Calculated properties

| Formula | Space group | System | Functional | Remark | Result |
|---|---|---|---|---|---|
| Si2N2O | Cmc21 | Cr on Si's site, charge +1, spin 1/2, about C1 symmetry, nucleus: Si with 1 O at 1.61 Å and 3 N at 1.71 to 1.77 Å, 3.02 Å from the atom with the most spin | r2SCAN on HSE06 geometries | - | net spin on the atom (in its Voronoi cell) 0.010 electrons |
| 4H-SiC | No. 186 | substitutional Zn impurity at the Si site, 4H polytype, charge -1, spin 1/2, on the hexagonal site of Si, about Cs symmetry, nucleus: C with 4 Si at 1.88 to 1.90 Å, 6.32 Å from the atom with the most spin, mean of 2 alike | r2SCAN on HSE06 geometries | - | net spin on the atom (in its Voronoi cell) 0.025 electrons |
| diamond cubic Si | Fd-3m | Au on Si's site next to Ge on Si's site, charge 0, spin 3/2, about C3v symmetry, nucleus: Si with 4 Si at 2.35 to 2.36 Å, 5.91 Å from the atom with the most spin, mean of 3 alike | HSE06 | the ground state is unsure | net spin on the atom (in its Voronoi cell) 0.034 electrons; net s spin on the atom (in its PAW sphere) 0.003 electrons; net p spin on the atom (in its PAW sphere) 0.013 electrons; net d spin on the atom (in its PAW sphere) 0.001 electrons |
| bixbyite Y2O3 | - | F–Hf complex (F_O–Hf_Y), charge -2, spin 1, on the Y site with 6 O at a mean 2.28 Å, about C1 symmetry, nucleus: Hf with 5 O at 2.09 to 2.24 Å, part of the defect, 3.72 Å from the atom with the most spin | PBEsol on HSE06 geometries | - | net spin on the atom (in its Voronoi cell) 0.148 electrons |
| AlN | - | substitutional Ru impurity at the Al site, charge -2, spin 3/2, about C3v symmetry, nucleus: Ru with 4 N at 2.16 to 2.21 Å, part of the defect and with the most spin | PBEsol on HSE06 geometries | - | net spin on the atom (in its Voronoi cell) 2.031 electrons |
| HfSiO4 | No. 141 | substitutional Mn impurity at the Hf site, charge 0, spin 3/2, about C2v symmetry, nucleus: Mn with 6 O at 1.91 to 2.11 Å, part of the defect and with the most spin | r2SCAN on HSE06 geometries | - | net spin on the atom (in its Voronoi cell) 2.972 electrons |
| HfZrO4 | Pc | C on O's site next to Ga on Hf's site, polar orthorhombic phase, Hf and Zr in alternate (001) planes, charge 0, spin 1/2, on the O site with 2 Hf and 1 Zr at a mean 2.11 Å, about C1 symmetry, nucleus: Hf with 7 O at 2.09 to 2.29 Å, 3.06 Å from the atom with the most spin | DD-PBE0 on HSE06 geometries | this charge is never the stable one | net spin on the atom (in its Voronoi cell) 0.008 electrons |
| MgO | - | substitutional Cu impurity at the Mg site, charge +1, spin 1, about Oh symmetry, nucleus: Mg with 6 O at 2.08 to 2.11 Å, 2.98 Å from the atom with the most spin, mean of 12 alike | DD-PBE0 on HSE06 geometries | - | net spin on the atom (in its Voronoi cell) -0.002 electrons |
| monoclinic ZrO2 | - | La–Si complex (La_Zr–Si_Zr), charge 0, spin 1/2, about C1 symmetry, nucleus: La with 8 O at 2.22 to 2.94 Å, part of the defect, 4.59 Å from the atom with the most spin | PBEsol on HSE06 geometries | a lower, rearranged state exists | net spin on the atom (in its Voronoi cell) 0.012 electrons |
| cassiterite (SnO2) | - | substitutional Ru impurity at the Sn site, charge 0, spin 1, about D2h symmetry, nucleus: Ru with 6 O at 1.98 to 2.01 Å, part of the defect and with the most spin | r2SCAN on HSE06 geometries | - | net spin on the atom (in its Voronoi cell) 1.493 electrons |
| monoclinic HfO2 | P21/c | Ta on Hf's site next to interstitial H, charge +1, spin 1/2, about C1 symmetry, nucleus: Ta with 7 O at 2.06 to 2.19 Å and 1 H at 2.35 Å, part of the defect and with the most spin | DD-PBE0 on HSE06 geometries | this charge is never the stable one | net spin on the atom (in its Voronoi cell) 0.677 electrons |
| A-type La2O3 | - | Hf–vacancy complex (Hf_La–Vac_O), charge -3, spin 1, on the O site with 4 La at a mean 2.39 Å, about Cs symmetry, nucleus: La with 7 O at 2.36 to 2.79 Å, 3.69 Å from the atom with the most spin | HSE06 | the ground state is unsure | net spin on the atom (in its Voronoi cell) 0.140 electrons; net s spin on the atom (in its PAW sphere) 0.003 electrons; net p spin on the atom (in its PAW sphere) 0.008 electrons; net d spin on the atom (in its PAW sphere) 0.036 electrons; net f spin on the atom (in its PAW sphere) 0.017 electrons |
| ZrSiO4 | I41/amd | vacancy of O next to a vacancy of O, charge -1, spin 1/2, about C2 symmetry, nucleus: Si with 3 O at 1.68 to 1.69 Å, 3.32 Å from the atom with the most spin, mean of 2 alike | r2SCAN on HSE06 geometries | this charge is never the stable one | net spin on the atom (in its Voronoi cell) 0.015 electrons |
| alpha-quartz SiO2 | No. 154 | F–Zr complex (F_O–Zr_Si), charge 0, spin 1/2, about C1 symmetry, nucleus: Si with 4 O at 1.61 to 1.62 Å, 4.83 Å from the atom with the most spin | HSE06 | this charge is never the stable one | net spin on the atom (in its Voronoi cell) 0.009 electrons; net s spin on the atom (in its PAW sphere) 0.004 electrons; net p spin on the atom (in its PAW sphere) 0.005 electrons; net d spin on the atom (in its PAW sphere) 0.001 electrons |
| beta-Si3N4 | No. 176 | Hf–vacancy complex (Hf_Si–Vac_N), charge -2, spin 1/2, on the N site with 3 Si at a mean 1.74 Å, about Cs symmetry, nucleus: Si with 4 N at 1.71 to 1.75 Å, 5.2 Å from the atom with the most spin, mean of 2 alike | PBEsol on HSE06 geometries | - | net spin on the atom (in its Voronoi cell) 0.003 electrons |
| alpha-Al2O3 | R-3c | interstitial Ag, charge +2, spin 1/2, about Ci symmetry, nucleus: Ag with 6 O at 2.07 to 2.18 Å and 2 Al at 2.30 Å, part of the defect and with the most spin | DD-PBE0 on HSE06 geometries | - | net spin on the atom (in its Voronoi cell) 0.483 electrons |